Calculated properties

compound	space group	case	theory	remark	result
C3 Ru2 Ta2	C2/m	-	DFT-r2SCAN	-	cell volume per atom 11.8 Å3/atom
CmS₂	Fm-3m	-	PBEsol+U	-	net magnetic moment μ 2.10 Bohr magnetons per atom
In4 Ti7	R-3m	+0.5% [0001] uniaxial strain	DFT-PBEsol	doubtful	highest spin magnetic moment among all atomic sites 0.255 μB
Sn7Te	Fm-3m	-	DFT-r2SCAN	-	density of electronic states g(E) within roughly 0.2 eV on either side of the Fermi level 0.622 states/eV per atom; elastic tensor component C11 41.89 GPa; elastic tensor component C12 50.66 GPa; elastic tensor component C44 10.36 GPa
La2CoSiGe	Cm	-2.4% uniaxial strain along [100]	DFT-r2SCAN	-	density of electronic states g(E) within roughly 0.2 eV on either side of the Fermi level 0.724 states/eV per atom
LiSr2AgP2	P-6m2	-	SevenNet-0 (machine-learned potential)	without LO-TO splitting	top zone-centre optical mode 391 cm^-1
Ge4Si3C	R3m	-1.5% biaxial strain in the (11-20) plane	PET-OMat-S (machine-learned potential)	-	elastic strain energy 4.972 meV per atom; ⟨σ_∥⟩ (tension positive) -2.755 GPa
Co4 Ga3 V1	I4/mmm	-	DFT-r2SCAN	-	net magnetic moment μ 0.31 Bohr magnetons per atom
karrooite (magnesium dititanate)	Cmcm	+1.6% (010) biaxial strain	PBEsol+DMFT	-	maximum PM-phase persistent d-shell moment 0.038 μB; maximum instantaneous local moment of a d shell 1.163 μB
Co7 Rh1	P-6m2	+1.2% (11-20) biaxial strain	PET-OMat-S (machine-learned potential)	-	elastic strain energy 3.282 meV per atom; ⟨σ_∥⟩ (tension positive) 3.864 GPa
Bi4 Ca1 O8 Sr1	Cm	-	HSE06+D3(BJ)	-	theoretical band-gap energy 3.70 eV
MgPb2Sn2Se5	R3m	-	mBEEF	doubtful: it includes the strain energy of another functional's geometry	enthalpy of formation -0.57 eV per atom